Computed values

A surface Ir atom (bonded to 9 Ir, and to O of the adsorbate; 1.2 Å below the adsorbate-free surface's top heavy atom; Ir-Ir 2.66 to 2.77 Å, Ir-adsorbate O 1.98 Å) beside reacted acetic acid (split into C2H3O (on Ir and O) and OH (on Ir)) on Ir(111), with a quarter layer of O in fcc hollows (2×2) (coverage 0.98 per nm²) was studied in PBEsol ΔSCF on r2SCAN+rVV10 geometries (remark: other products may be lower), where its Ir 4f7/2 core-level binding energy (CLBE, Fermi-level reference, aligned to one measured peak) equals 60.96 eV and its binding energy offset of the iridium 4f7/2 photoemission peak from the substrate's own peak equals 0.15 eV.